Q: What does r2SCAN+U+rVV10 give for Mo2FeTlO8 (space group No. 147)?
A: The Wulff-averaged surface energy is 0.44 J m⁻², the flatness of the Wulff construction is 1.882, the elongation of the equilibrium crystal shape is 1, the sphericity (Wulff construction) is 0.86 and the formation energy of a 5 nm nanoparticle is -1.698 eV/atom.

Q: What does r2SCAN+rVV10 give for Ag2CdGeS4 (space group Pmn21)?
A: The Wulff-averaged surface energy is 0.458 J m⁻².

Task: estimate the r²SCAN result for U4ScN5 (space group No. 166).
Answer: Wulff-averaged surface energy 1.456 J m⁻², flatness of the Wulff construction 1, elongation of the equilibrium crystal shape 1.02 and formation energy of a 5 nm nanoparticle -1.445 eV/atom

Task: estimate the r2SCAN+rVV10 result for NbTeSe (space group No. 11).
Answer: Wulff-averaged surface energy 0.439 J m⁻², largest {hkl} Wulff area fraction 35 %, flatness of the Wulff construction 1.99, elongation of the equilibrium crystal shape 1.1, sphericity (Wulff construction) 0.86 and formation energy of a 5 nm nanoparticle -0.649 eV/atom